Computed values

dissociation of adsorbed CH3N into adsorbed CH3 and N on the Si/Ti-terminated Ti5Si3(0001) surface
functional: harmonic transition-state theory on optB88-vdW//rev-vdW-DF2
remark: the same calculation in rev-vdW-DF2 missed its lab check on barriers; the program warned about an electronic state; its magnetic state may differ from rev-vdW-DF2's
log10 of the forward rate constant in s⁻¹ (200 °C): 0.1
log10 of the forward rate constant in s⁻¹ (300 °C): 2.5
log10 of the forward rate constant in s⁻¹ (400 °C): 4.3
log10 of the backward rate constant in s⁻¹ (300 °C, per site at unit coverages): -9.4

Σ15 (5-12)[11-2] symmetric tilt grain boundary in CsCl-type NiAl
functional: LAK + Landauer transport
remark: the same calculation in r2SCAN missed its lab check on pure metals' clean boundaries
specific resistance: 0.572 fΩ m²
mean electron reflection probability: 36.6 %
Landauer conductance per area: 0.6406 ×10¹⁵ S/m²

surface reaction CO* → C* + O* over the Si-terminated (110) plane of Mo3Si
functional: harmonic transition-state theory on optB88-vdW//rev-vdW-DF2
remark: the same calculation in rev-vdW-DF2 missed its lab check on barriers; a much lower path may exist
log10 of the forward rate constant in s⁻¹ (200 °C): -9.1
log10 of the forward rate constant in s⁻¹ (300 °C): -5.4
log10 of the forward rate constant in s⁻¹ (400 °C): -2.8
log10 of the backward rate constant in s⁻¹ (300 °C, per site at unit coverages): 1.3
log10 of the reaction probability per collision from the gas (300 °C): -7.2

zinc-blende indium phosphide, O in an interstitial position, in the lowest form on its migration path
functional: DFT (r2SCAN)
remark: this method missed its lab check
lowest principal value of the elastic dipole (positive if it expands the crystal) (charge 0): 2.9 eV
middle principal value of the elastic dipole (positive if it expands the crystal) (charge 0): 3.1 eV
highest principal value of the elastic dipole (positive if it expands the crystal) (charge 0): 11.7 eV

AlBr adsorbed on the Mo (111) facet
functional: rev-vdW-DF2
remark: this method missed its lab check on binding energies; some starts fell apart, so it may be short-lived
harmonic free energy of adsorption at 10 Pa (200 °C): -2.42 eV
harmonic free energy of adsorption at 10 Pa (300 °C): -2.18 eV
harmonic free energy of adsorption at 10 Pa (400 °C): -1.94 eV

amorphous Si3N4 with 4.3 × 10¹⁴ F/cm² and 4.3 × 10¹⁴ NH/cm², etch step (*N)3SiF + F2(g) → (*N)2SiF2 + *NF (F2 breaking the Si-N back bond), at the Si that starts bonded to F at 1.58, N at 1.73, N at 1.77 and N at 1.80 Å, whose 1.80 Å bond breaks, 1.16 nm² cell
functional: r2SCAN+rVV10
remark: its edge-sharing tetrahedra may be unusually reactive; one patch of a glass that a learned potential made; one site of one small amorphous model; the surface is metastable, as it has a lower form
calculated gap of the thin slab with its surface states (after the step, with any gaseous product gone): 3.64 eV

unsupported (10-10) slab of corundum-type α-Al2O3 (space group R-3c) containing 6 cation layers, indexed on a 4.8 × 4.8 × 13.0 Å cell, bare
functional: r2SCAN+rVV10
remark: not checked against measurements
mean bond length of O bound to 2 cations (at the surface): 1.74 Å
mean Bader charge of O bound to 2 cations (at the surface): -1.63 e
mean bond length of O bound to 3 cations (at the surface): 1.86 Å
mean Bader charge of O bound to 3 cations (at the surface): -1.65 e
mean bond length of O bound to 4 cations (at the surface): 1.93 Å
mean Bader charge of O bound to 4 cations (at the surface): -1.69 e

CH3N(CH3)CH2C(CH3)O adsorbed on Al-terminated θ-CuAl2(001)
functional: r2SCAN+rVV10//rev-vdW-DF2
remark: the same calculation in rev-vdW-DF2 missed its lab check on binding energies
harmonic free energy of adsorption at 10 Pa (200 °C): -1.59 eV
harmonic free energy of adsorption at 10 Pa (300 °C): -1.26 eV
harmonic free energy of adsorption at 10 Pa (400 °C): -0.93 eV